Computed values

monoclinic TaWMo₃ (space group Cm); EAM (force field); lowest zone-centre optic mode frequency (negative when imaginary): 101.9 cm^-1